At the learned potential, on a structure that it relaxed and DFT didn't level, the (001) surface of Mn4Al5Sn (space group P4/nmm) shows a Cl adsorption energy from a machine-learned potential (geometry optimized with that potential, not DFT) of -0.46 eV.